DFT results

Q: What does WC give for Sc3Se2S (space group Cmcm, no. 63) (remark: doubtful: it includes the strain energy of another functional's geometry)?
A: The energy of mixing ΔE_mix (reference states: ScS and ScSe, both in space group P63/mmc) is 9.377 meV per atom.

Task: estimate the WC result for Sc6Se5S (space group P-62m, no. 189) (remark: doubtful: it includes the strain energy of another functional's geometry).
Answer: energy of mixing ΔE_mix (reference states: ScS and ScSe, both in space group P63/mmc) 5.435 meV per atom